| Crystal | Space group | Theory | Result |
|---|---|---|---|
| ordered Ag3Ga0.5Al0.5 | R-3 | DFT-r2SCAN | Ag–Al nearest-neighbor distance 2.71 Å; Ag–Ga nearest-neighbor distance 2.71 Å |
| La3Rh2In4 | P-6 | DFT-r2SCAN | elastic constant C11 104 GPa; elastic constant C12 52.7 GPa; elastic constant C13 69.2 GPa; elastic constant C33 102 GPa; elastic constant C44 41.8 GPa |
| Ba2PdIn3 | Cm | DFT-r2SCAN | number of 5p electrons per barium atom in filled states 5.9; barium 5p band centre (filled states only, Fermi level at zero) -14.00 eV; number of 4d electrons per palladium atom in filled states 9.5; palladium 4d band centre (filled states only, Fermi level at zero) -2.65 eV; number of 5s electrons per indium atom in filled states 1.4; indium 5s band centre (filled states only, Fermi level at zero) -5.21 eV |
| Rb3Mn2Br2Cl5 | I4/mmm | r2SCAN+U+rVV10 | effective hole mass parallel to the ab plane 5.9 m0; c-axis hole effective mass 2.4 m0 |
| double perovskite NaLaMgWO6 | C2/m | r2SCAN + spin-orbit coupling | energy separation of the spin-split valence bands 0.00 meV; VB spin-splitting coefficient α 0.00 eV Å; conduction-band spin splitting 0.00 meV; spin-splitting strength α in the conduction band 0.00 eV Å |
| MgNiZn3 | P1 | DFT-r2SCAN | average Bader charge of Mg 1.57 e; average Bader charge of Ni -0.63 e; average Bader charge of Zn -0.31 e |
| CsAgZnI4 | P2_1/m | r2SCAN+rVV10 | convex hull distance ΔE_hull 27 meV/atom; cohesive energy (E_coh) 2.51 eV per atom; ρ 4.95 g/cm3; E_form (SOC) -0.860 eV per atom |
| Y4AgGa3 | P4/mmm | DFT-r2SCAN | Y–Ga nearest-neighbor distance 3.10 Å; Y–Ag nearest-neighbor distance 3.12 Å |